Calculated properties

Re replacing Ta (ReTa) (7-fold site) in B4Ta3 in #71 (on 1 of 15 sublattice sites) was studied in hybrid DFT (HSE06), where its substitution energy equals 1.74 eV.

Within DFT (r2SCAN), Cl replacing Se (ClSe) (site 1 of 2) in Hg2SeTe3Zn2 in #6 (on 1 of 4 sublattice sites) (remark: doubtful) is found to have a substitution energy of 0.12 eV.

Within MS0, Ge replacing Al (GeAl) in AlB6Cr4 MAB phase (on 1 of 4 sublattice sites) (remark: doubtful: it includes the strain energy of another functional's geometry) is found to have a substitution energy of 1.41 eV.

Pd substituting for Pt in RuPt in C2/m (1 in 18) was studied in DFT-PBEsol, where its substitution energy equals 0.05 eV.

Ti replacing In (TiIn) in L12 Ag3In (on 1 of 8 sublattice sites) was studied in MACE-MPA-0 (machine-learned potential), where its substitution energy equals 0.85 eV.

Br replacing Se (BrSe) in scandium monoselenide (ScSe) in #187 (on 1 of 18 sublattice sites) was studied in PET-OMat-S (machine-learned potential), where its substitution energy equals 0.88 eV.

Ti replacing Zr (TiZr) in As2NbSi2Zr in #99 (on 1 of 4 sublattice sites) was studied in DFT (r2SCAN), where its substitution energy equals 0.57 eV.

Within DFT (LDA), I replacing S (IS) in 2H-tantalum disulfide (on 1 of 16 sublattice sites) (remark: doubtful: it includes the strain energy of another functional's geometry) is found to have a substitution energy of 0.26 eV.

W substituting for Au in β-Ti3Au in Pm-3n (1 in 8) was studied in PBEsol+SOC, where its substitution energy equals 2.01 eV.

Within r²SCAN+SOC, Hf replacing Ta (HfTa) (site 2 of 4) in C6Ta4TiW in #156 (on 1 of 16 sublattice sites) (remark: doubtful: it includes the strain energy of another functional's geometry) is found to have a substitution energy of -0.76 eV.

Within SCAN+rVV10, Ag replacing Te (AgTe) (6-fold site) in O9Te4 in #148 (on 1 of 8 sublattice sites) is found to have a substitution energy of 6.86 eV.

Sn replacing Ga (SnGa) (site 1 of 3) in As2Ga5InP4 in #21 (on 1 of 10 sublattice sites) was studied in r²SCAN+D3(BJ) (remark: doubtful), where its substitution energy equals 1.77 eV.

Within DFT (r2SCAN), Zr replacing La (ZrLa) (6-fold site) in Al2La3 in #127 (on 1 of 18 sublattice sites) is found to have a substitution energy of 0.70 eV.

Within rev-vdW-DF2, Ir replacing Nb (IrNb) in a sheet of Nb2PdTe6 (on 1 of 6 sublattice sites) (remark: doubtful: it includes the strain energy of another functional's geometry) is found to have a substitution energy of 2.00 eV.

Within r²SCAN+D3(BJ), Sn replacing Al (SnAl) (next to 4 As) in Al3As2Sb in #31 (on 1 of 12 sublattice sites) (remark: doubtful) is found to have a substitution energy of 1.78 eV.

As substituting for Ge (site 1 of 2) in SrGe2 in R-3m (1 in 16) was studied in TPSS (remark: doubtful: it includes the strain energy of another functional's geometry), where its substitution energy equals -0.22 eV.